Simulation summary

| Crystal | Space group | Case | Functional | Result |
|---|---|---|---|---|
| NF3(-111) | #2 | - | r²SCAN+rVV10 | surface energy 0.10 J/m2 |
| Cd4SiAs4 | #114 | - | r²SCAN+rVV10 | formation energy -0.07 eV/atom |
| HfO2 | #137 | - | G₀W₀@r²SCAN, with spin-orbit coupling where it matters, at 300 K | density-of-states mass of the holes by G0W0 6.11 mₑ |
| LiZr2RhIrCuSn2 | #156 | - | r²SCAN+rVV10 | formation energy -0.57 eV/atom |
| V2Be3Zn | P63/mmc | (11-21) surface | DFT-PBEsol | surface energy 2.97 J/m2 |
| Li3MgUO4N | #8 | - | DFT-HSE06 | strongest infrared line in HSE06 552 cm⁻¹; strength of the strongest infrared line in HSE06 4213 km/mol per formula unit; strength per volume of all the infrared lines in HSE06 109.61 km/mol per Å³; share of the strongest infrared line in the strength of all, in HSE06 38 %; highest vibration at Γ, without the longitudinal shift, in HSE06 701 cm⁻¹ |
| ZnB2Se4 | #82 | - | G0W0 with spin-orbit coupling | theoretical band gap 3.47 eV |
| ScTi7O12 | Pca21 | (110) surface | DFT-r2SCAN | surface energy 1.10 J/m2 |
| As5Te4(01-12) | #164 | - | r²SCAN+rVV10 | surface energy 0.33 J/m2 |
| Ti5C4H | I4/m | - | DFT-r2SCAN | bulk modulus 218 GPa |
| Li3LaI6 | C2/m | - | DFT-HSE06 | theoretical band gap 4.06 eV |
| InGa3As4 | #31 | - | DFT-r2SCAN | density 5.38 g/cm³; energy above competing phases 19 meV/atom; cohesive energy 3.22 eV/atom |